First-principles data

Task: estimate the WC result for orthorhombic PtSi (-1% (001) biaxial strain).
Answer: density of electronic states g(E) within roughly 0.2 eV on either side of the Fermi level 0.238 states/eV per atom

Q: What does PBEsol+U give for a sheet of MnNi2Cl6?
A: The maximum atom-resolved spin moment is 4.575 μB.

Q: What does MACE-MPA-0 (machine-learned potential) give for Ti<sub>4</sub>In<sub>2</sub>BO (P-3m1, No. 164)?
A: The wavenumber of the lowest-lying optical phonon at the Brillouin zone centre (negative if imaginary) is 60.31 cm^-1.

Task: estimate the r2SCAN result for HfWN2 (P-6) (+1.5% biaxial strain in the (0001) plane).
Answer: density of electronic states g(E) within roughly 0.4 eV on either side of the Fermi level 0.151 states/eV per atom, strain energy per atom 10.04 meV per atom and average of the two in-plane principal stresses (tension taken as positive) 9.461 GPa

Q: What does PBE give for FeCuMn<sub>4</sub>O<sub>8</sub> (F-43m, No. 216) (remark: not the ground state)?
A: The density of electronic states g(E) within roughly 0.4 eV on either side of the Fermi level is 0.572 states/eV per atom, the spin polarization ratio near the Fermi energy is -91.44 % and the maximum atom-resolved spin moment is 3.441 μB.

Task: estimate the PW91 result for tetragonal MgH<sub>2</sub> (pressure: 4 GPa).
Answer: harmonic mean of the directional hole effective masses 0.980 m₀

Q: What does PBEsol give for NiAgCu<sub>2</sub> (P2, No. 3) (+3% (001) biaxial strain)?
A: The density of electronic states g(E) within roughly 0.2 eV on either side of the Fermi level is 0.539 states/eV per atom, the strain energy per atom is 19.08 meV per atom and the average of the two in-plane principal stresses (tension taken as positive) is 7.558 GPa.

Q: What does PET-OMat-S (machine-learned potential) give for CdHg<sub>3</sub>Te<sub>4</sub> (P-4m2, No. 115) (applied [100]–[001] shear of +4.5%) (remark: without LO-TO splitting)?
A: The ω<sub>max</sub>(Γ) is 137 cm^-1.